[r2SCAN] In9Ir2Ba (No. 191), ruthenium-for-iridium substitution (RuIr), 1-in-4 replacement: ΔE_sub = 0.3 eV
[PBEsol] PuRb2O2Br4 (No. 12): average bond length from Rb to its 11 closest atoms = 3.595 Å
[PBEsol] BiGaO4 (No. 65), (010) slab, 10.1 Å thin film: electron affinity (EA) = 7.5 eV
[HSE06] MnPt4Zn3 (Pmmm): E_form = -0.8 eV per atom
[SevenNet-0 (machine-learned potential)] Nb2Ba3LiO9 (No. 164), neutral oxygen vacancy defect (VO) (next to 1 Li and 1 Nb), relative to the pure elements, supercell of 30 atoms: formation enthalpy = -0.1 eV
[HSE06] Hf2Si (No. 140), tin-for-silicon substitution (SnSi), 1-in-8 replacement: ΔE_sub = 1.6 eV
[HSE06+D3] ZrTeS4 (No. 10), ultrathin sheet, 4-layer-thick film: avg. NN distance r_NN = 2.575 Å, height difference Δz between the highest and lowest atoms = 21.02 Å, average interlayer distance d = 6.031 Å
[rVV10] α2-AlTi3, (10-10) slab, 19.7 Å thin film (remark: doubtful: it includes the strain energy of another functional's geometry): γ_surf = 2.3 J m⁻²
[HSE06] LuF3 (No. 221): calculated largest E_g near the Fermi energy = 8.983 eV, calculated E_gap (HOMO-LUMO) = 8.983 eV
[HSE06] delafossite InAgO2 (No. 166), rhenium-for-silver substitution (ReAg), 1-in-7 replacement (remark: doubtful: differences from other cells or methods may come from unequal k-meshes, smearings or other settings): largest on-site spin moment = 2.324 μB
[HSE06] Na2TiGeO5 (P4/nmm): a-axis lattice constant = 6.641 Å, length of lattice vector c = 5.171 Å [experimental value: a = 6.67, c = 5.16 Å (single crystal, X-ray diffraction)]
[PBEsol] Sn2Pb2SeTe3 (No. 12): cell volume per atom = 31 Å³/atom
[SevenNet-l3i5 (machine-learned potential)] SnSi3 (Pm), neutral Si vacancy (site 2 of 9), 24-atom cell, Si-rich: formation enthalpy = 0.3 eV
[AM05] AgMo6 (No. 69), (001) slab, 15.8 Å thin film: vacuum work function = 4.3 eV
[MACE-MPA-0 (machine-learned potential)] Sn4Pb2S3Se3 (No. 164), (10-10) slab, 10.8 Å thin film: γ_surf = 0.2 J m⁻²
[HSE12s] AlV8Nb3 (No. 156), titanium-for-vanadium substitution (Ti_V) (site 2 of 4), 1-in-24 replacement: density of electronic states g(E) within roughly 0.4 eV on either side of the Fermi level = 0.890 states/eV per atom
[vdW-DF2] Ti2RhSi2 (C2/m), (100) surface, 8.6 Å film: vacuum work function = 4.5 eV
[r2SCAN] ErH3O3 (No. 176), (0001) slab, 7.0 Å thin film (remark: not the ground state): E_vac − E_VBM = 5.4 eV
[PBEsol] Be3HgMgZnTe6 (Cm): E_form = -0.3 eV per atom
[optB86b-vdW] SnCoMnTi (No. 216), molybdenum-for-manganese substitution (MoMn), 1-in-8 replacement (remark: doubtful: it includes the strain energy of another functional's geometry): ΔE_sub = 1.1 eV
[HSE06] Ir2BiAsS2 (P21): cell volume per atom = 18 Å³/atom
[r²SCAN+D3(BJ)] ZrS (No. 129): density of electronic states g(E) within roughly 0.4 eV on either side of the Fermi level = 0.566 states/eV per atom
[r2SCAN] NbBiO4 (No. 2), iron-for-bismuth substitution (FeBi) (7-fold site), 1-in-4 replacement: total spin magnetic moment of the cell = 5 μB, largest on-site spin moment = 3.956 μB
[r²SCAN+rVV10] Pd2FeO6, ultrathin sheet: density of electronic states g(E) within roughly 0.4 eV on either side of the Fermi level = 0.321 states/eV per atom, degree of spin polarisation around E_F = 90.13 %, largest on-site spin moment = 3.437 μB
[r²SCAN+D3(BJ)] Zr2Ge3SiN8 (R3m), Sb substituting for Si, 1 in 4: total spin magnetic moment of the cell = 1 μB, largest on-site spin moment = 0.263 μB
[HSE06] AgGaTe2 (P21/c), (010) surface, 4.1 Å film: γ_surf = 0.2 J m⁻²
[BEEF-vdW] Co2Ir3W, (110) surface slab, thickness ≈ 8 Å, indices referred to the ordered cell, Ni substituted for the outermost Co (remark: doubtful): vacuum work function = 5.1 eV
[r2SCAN] Y3O (No. 182), neutral yttrium vacancy defect (VY), 24 atoms per supercell: density of electronic states g(E) within roughly 0.4 eV on either side of the Fermi level = 1.084 states/eV per atom
[PBEsol] Ir5Ru7 (No. 156): density of electronic states g(E) within roughly 0.4 eV on either side of the Fermi level = 0.854 states/eV per atom
[RS-DDH] Zn5CdMg2O8 (No. 160): calculated largest E_g near the Fermi energy = 2.376 eV, calculated E_gap (HOMO-LUMO) = 2.376 eV
[PBEsol] Ir2BaBAs (No. 107), (100) slab, 9.9 Å thin film: vacuum work function = 3.8 eV
[PBEsol] Sc2Se (No. 194), zirconium-for-scandium substitution (ZrSc), 1-in-16 replacement: ΔE_sub = 0.2 eV